Computed values

crystal  system  functional  remark  result
amorphous In-Ga-Zn-O (In:Ga:Zn = 3:2:1)  Ga atom (bonded to 5 O; to 4 O without the defect; 3.98 Å from the defect) at an O vacancy holding one H (charge -1; as H on metal; the missing O was bonded to 2 In, 1 Ga and 1 Zn; nearest metals Zn at 1.8 Å, Ga at 2.0 Å, In at 2.2 Å, In at 2.6 Å and In at 3.3 Å)  LAK on r2SCAN geometries  such values missed their lab check; a learned potential made the glass; it may ionize in a larger cell; metals trap two of the electrons, and in HSE06 such forms are almost never as stable as charge +1; includes a lasting rearrangement of the glass  quadrupole coupling C_Q of ⁷¹Ga 9.1 MHz
Cl_O in a-In2O3  at an O position whose bonds to In were 2.06, 2.13, 2.21 and 2.44 Å long before the defect was created  r²SCAN  a learned potential made the glass; not checked against measurements; one site in one model  Fermi level, counted upwards from the conduction band minimum, at which the ion takes two electrons and parts into a neutral O vacancy and a distant ion (charge +1) 0.86 eV
amorphous In-Ga-Zn-O (In:Ga:Zn = 2:1:3)  Zn atom (bonded to 4 O; 3.83 Å from the defect) at interstitial H (charge -1; as H on metal; nearest metals In at 1.9 Å, In at 2.0 Å, In at 3.0 Å, Zn at 3.5 Å and Zn at 3.6 Å)  r²SCAN  such values missed their lab check; a learned potential made the glass; usually not the lowest form at this charge; includes a lasting rearrangement of the glass  quadrupole coupling C_Q of ⁶⁷Zn 39.9 MHz; field-gradient asymmetry η 0.21
one H sitting in an O vacancy of amorphous In-Ti oxide having In:Ti = 5:1  H bound to Ti/In at 1.75/1.99 Å, q = 0, no O closer to H than the one at 2.11 Å  r²SCAN  a learned potential made the glass  Bader charge of H -0.49 e
clean monoclinic HfO2(001)  ordered monolayer of the phosphonic acid C11H23O3P (R-PO(OH)2 → RPO3H* + H*, R = undec-10-enyl, H* on a surface anion), surface density 2.53 molecules per nm², 2 in each cell  BEEF-vdW on rev-vdW-DF2 geometries  this kind of calculation missed its lab check; such changes were mostly too negative; the surface may rebuild to a lower form; protons moved, so the layer isn't quite the equation's product; includes a rearrangement of the surface  change in work function on coating (the step in the vacuum level, with no band bending) -1.80 eV
gaseous Zr(NMe2)2(OH)  name: bis(dimethylamido)(hydroxo)zirconium  binary-encounter-Bethe (BEB) theory on G0W0 levels//ωB97X-D3(BJ)  not checked against measurements  peak total electron-impact ionization cross section 25.6 Å²; electron energy at the peak of the ionization cross section 72 eV
atomic O on IrSi(011), Si termination, axis convention b < a < c, precovered by 15.3 Si per nm²  surface cell area 1.57 nm²  rev-vdW-DF2  the layer is metastable  shortest bond from adsorbate O to surface Si 1.69 Å
reaction CH3NC(CH3)NCH* + O* → CH3NC(CH3)NC* + OH* on the Co(0001) surface  -  harmonic transition-state theory on optB88-vdW//rev-vdW-DF2  the same calculation in rev-vdW-DF2 missed its lab check on barriers  log10 of the forward rate constant in s⁻¹ (200 °C, per site at unit coverages) 0.1; log10 of the forward rate constant in s⁻¹ (300 °C, per site at unit coverages) 2.4; log10 of the forward rate constant in s⁻¹ (400 °C, per site at unit coverages) 4.0; log10 of the backward rate constant in s⁻¹ (300 °C, per site at unit coverages) 2.6
surface step Ir(hfac)* → Ir* + hfac* on Ir(100)  hfac: hexafluoroacetylacetonate  optB88-vdW//rev-vdW-DF2  this method puts whole depositions too far uphill  reaction energy (each species adsorbed separately) -0.18 eV
polar Pca2₁ phase of ZrO2 with 12.5 cat.% Y and compensating vacancies on 3.12% of O sites  (001) film, equibiaxial strain -2%, one SQS realization, cell contents Zr28Y4O62  r2SCAN+rVV10  a more distorted form of the stress-free polar phase is lower  mean Born effective charge of Y 4.01 e; mean Born effective charge of Zr 5.30 e; mean Born effective charge of O -2.65 e
non-crystalline In-Ga oxide of metal composition In:Ga = 1:5  Ga atom (neighbours O at 1.82, 1.90, 1.95 and 1.99 Å; nearest metal Ga at 2.90 Å; 2.13 Å from the defect) at an O vacancy holding one H (charge 0; as H on metal; the missing O was bonded to 3 Ga; nearest metals Ga at 1.8 Å, Ga at 2.1 Å, Ga at 2.1 Å, In at 3.2 Å and Ga at 3.4 Å)  HSE06 on r2SCAN geometries  a learned potential made the glass; it may ionize in a larger cell; this form is never the stable one in HSE06  net s spin on the atom (in its PAW sphere) 0.025 electrons; net p spin on the atom (in its PAW sphere) 0.025 electrons; net d spin on the atom (in its PAW sphere) 0.010 electrons
shorted metal-ferroelectric-metal structure of Pca2_1 Hf0.5Zr0.5O2(001) with Ta-terminated TaN(111) as top and bottom electrodes  8 cation layers thick, ordered alloy, rock-salt TaN strained to match the film, abrupt interfaces, single domain, polarization referenced to cubic fluorite, 1/2 extra H per outermost cation at the top interface, polarization pointing away from that interface  RPBE on r2SCAN+rVV10 geometries  not checked against measurements  out-of-plane electric field in the film (negative if it opposes the polarization) 5.0 MV/cm
W-substituted anatase TiO2 (I41/amd) ([W] = 9.1×10²⁰ cm⁻³, 3.12% of Ti sites)  periodic charge-neutral doping, pristine r2SCAN lattice constants, SOC not included  r²SCAN  not checked against measurements  Fermi level above the conduction band edge (undoped host with as many electrons in jellium) 0.450 eV
amorphous Si3N4 surface with 4.3 F/nm² and 4.3 NH/nm²  etch step (*N)2(*NH)SiF + CHF3(g) → (*N)2SiF2 + *NH(CHF2) (CHF3 breaking the Si-N back bond (to *NH)), Si center, neighbors before reaction F (1.59 Å), N (1.69 Å), N (1.80 Å) and N (1.84 Å), scission of the 1.69 Å bond, 1.16 nm² cell  HSE06-D3(BJ)//r2SCAN+rVV10  one patch of a glass that a learned potential made; one site of one small amorphous model; the surface is metastable, as it has a lower form  calculated gap of the thin slab with its surface states (before the step) 4.97 eV; highest occupied level of the slab (before the step, relative to vacuum) -6.93 eV; lowest unoccupied level of the slab (before the step, relative to vacuum) -1.96 eV
reaction Co(Me-amd)2* → Co(Me-amd)* + Me-amd* on Co/Si-terminated CoSi(100) precovered with 6.4 Cl per nm²  1.56 nm² cell, Me-amd: N,N'-dimethylacetamidinate  harmonic transition-state theory on rev-vdW-DF2  this method missed its lab check on clean surfaces' barriers; the barrier may be far too high, as the path may not begin at the reactant's lowest pose; no saddle, and the path may rise further; may be too fast, as any rise to the separated fragments isn't counted; DFT didn't follow the whole path  log10 of the forward rate constant in s⁻¹ (200 °C) 7.0; log10 of the forward rate constant in s⁻¹ (300 °C) 8.1; log10 of the forward rate constant in s⁻¹ (400 °C) 8.9; log10 of the reaction probability per collision from the gas (300 °C, if the layer doesn't block it) 0.0
Sc at the coincidence-site interface joining Mo(110) to TiN(001)  one solute atom per 0.84 nm², with TiN strained -1.9% and -4.1% to fit a 12:10 surface-cell match at 26.2° rotation  PBEsol  the same calculation in r2SCAN missed its lab check; an idealized interface, with no sites tried inside the TiN; the fracture surfaces are metastable  Rice-Wang change in the work of separation per solute atom (negative if embrittling) (solute on the TiN fracture surface) 2.65 eV